Calculated properties

* MoRuCu (space group I4mm): MACE-MPA-0 (machine-learned potential) (remark: without LO-TO splitting) highest zone-center phonon frequency 200 cm-1
* Ni2CuPb (space group Fm-3m): DFT (PBEsol) (remark: without LO-TO splitting) highest zone-center phonon frequency 201 cm-1
* C2 Hf2 N1 W1 (space group Imm2): PET-MAD-S 1.6 (machine-learned potential) (remark: without LO-TO splitting) highest zone-center phonon frequency 656 cm-1
* Sc2Te (space group P63mc): SevenNet-l3i5 (machine-learned potential) (remark: without LO-TO splitting) highest zone-center phonon frequency 214 cm-1
* Cr1 Ti5 (space group Cmmm): MACE-MPA-0 (machine-learned potential) (remark: without LO-TO splitting) highest zone-center phonon frequency 240 cm-1
* Cu4 Ga1 Y1 (space group Cmmm): PET-OMat-S (machine-learned potential) (remark: without LO-TO splitting) highest zone-center phonon frequency 262 cm-1
* Au2 In1 La1 Zn1 (space group P4/nmm): MACE-MPA-0 (machine-learned potential) (remark: doubtful: it relaxed to a cell whose proportions differ from the given one's by over 8%; without LO-TO splitting) highest zone-center phonon frequency 174 cm-1
* Pb4 S3 Se2 Sn1 (space group I4/mmm): PET-OMat-S (machine-learned potential) (remark: without LO-TO splitting) highest zone-center phonon frequency 206 cm-1
* In1 Sb1 Sn1 (space group R3m): PET-OMAD-S (machine-learned potential) (remark: without LO-TO splitting) highest zone-center phonon frequency 128 cm-1
* Ga2 Mo1 O8 Sb1 (space group Cmmm): PET-OMat-S (machine-learned potential) (remark: not the ground state; without LO-TO splitting) highest zone-center phonon frequency 745 cm-1
* Ag2 Br5 In1 (space group Cmcm): SevenNet-0 (machine-learned potential) (remark: doubtful: it relaxed to a cell whose proportions differ from the given one's by over 8%; without LO-TO splitting) highest zone-center phonon frequency 198 cm-1
* Cu3 Mg1 (space group Pmmn): PET-MAD-S 1.6 (machine-learned potential) (remark: without LO-TO splitting) highest zone-center phonon frequency 305 cm-1